Simulation summary

1. tetragonal intermetallic NiAg₂In (I4/mmm), on the lattice of AuAg2In: r²SCAN softest optical mode frequency at q = 0 (negative if unstable) 55.64 cm⁻¹
2. orthorhombic magnesium cadmium telluride (MgCd₅Te₆) (C222): DD-r2SCANH calculated E_g 2.17 eV